Computed values

| crystal | symmetry | case | theory | remark | result |
|---|---|---|---|---|---|
| alpha-SnO | - | - | r2SCAN with spin–orbit coupling | The undoped crystal's own electrons and holes change the coefficient by 10 μV/K or more up to 10²⁰ per cm³ at 300 K, up to 10²⁰ at 600 K and up to 10²⁰ at 900 K, and the second set's often at heavier doping and lower temperature too. Those values, of which some even have their sign reversed, hang on the gap, and on giving electrons and holes the same relaxation time. r2SCAN usually makes a gap too narrow. HSE06 gives these bands a gap of 0.27 eV | undoped conductivity over relaxation time (300 K) 1.1 ×10¹⁸ per Ω m s; undoped conductivity over relaxation time (600 K) 4.0 ×10¹⁸ per Ω m s; undoped conductivity over relaxation time (900 K) 7.7 ×10¹⁸ per Ω m s |
| Y2BiIrO8 | Cmmm | - | DFT-r2SCAN | - | highest phonon frequency 757 cm-1; mean phonon frequency 334 cm-1; Debye temperature of the mean phonon frequency 642 K; widest phonon gap 0 cm-1; zero point energy 62.2 meV/atom; isochoric specific heat at 298 K 0.333 J/(g K) |
| GaCrSnO6 | P42nm | at 600 K | r2SCAN+U | - | frequency below which heat is carried in 100 nm grains (50%) 103 cm-1; frequency below which heat is carried in 100 nm grains (90%) 285 cm-1 |
| monoclinic TiYSi2O7 | C2 | at T = 300 K | r2SCAN+U | - | cubic forces at classical thermal displacements percent of harmonic 13; four phonon percent of heat carrying phonons scattering 6; tunnelling percent of conductivity 4 |